DFT results

Task: estimate the PBEsol ΔSCF on r2SCAN geometries result for Pt on Al's site in alpha-Al2O3 (space group R-3c) (charge -3, atom: Al with 6 O at 1.77 to 2.24 Å, 3.0 Å from the defect) (remark: such values missed their lab check, which had only other elements).
Answer: change in aluminum 2p binding energy from its perfect-crystal value -1.39 eV